DFT results

Formula; Space group; Theory; Result
barium nickel palladium antimonide (Ba2NiPdSb2); No. 187; r2SCAN+rVV10; K_0 58 GPa
BaHI3O9; P21/c; r2SCAN shifted to the HSE06 gap; "n (E ∥ b, λ = 589 nm) 1.99; refractive index n for 589 nm light polarised at 12° to the c axis 2.02; 589 nm refractive index along an indicatrix axis inclined at 15° to a 2.05"